Compound & Space group & Case & Method & Remark & Axial hyperfine parameter b of ⁹¹Zr (defined by A∥ = a + 2b) [MHz] \\
\hline
monoclinic zirconium dioxide & P2_1/c, #14 & carbon-silicon pair (C_O–Si_Zr), charge -1, spin 1/2, on the O site with 4 Zr at a mean 2.21 Å, about C1 symmetry, nucleus: Zr with 6 O at 2.04 to 2.30 Å and 1 C at 2.38 Å, 2.38 Å from the atom with the most spin & DD-PBE0 on HSE06 geometries & this charge is never the stable one; the isotropic part lacks core polarization & -11.0 \\